Computed values

Within r2SCAN with semicore states, an O atom (bonded to 3 In at 2.07 to 2.18 Å) in non-crystalline In-Ga oxide of metal composition In:Ga = 3:1 (defect-free, quenched sample 2) (remark: such values missed their lab check; a learned potential made the glass) is found to have a nuclear quadrupole coupling constant C_Q of ¹⁷O of 2.79 MHz.